[r²SCAN] Σ3 (11-1)/(-1-15)[1-10] asymmetric tilt grain boundary in fcc Cu, pulled along its normal at 0 K with the lateral lattice held, 39-site bicrystal 2.5 Å across at its narrowest with boundaries 14 Å apart, 450 eV cutoff, strain counted from the clean bicrystal's length, tension positive (remark: not fully relaxed): normal stress σ_n (ε = 15%) = 9.9 GPa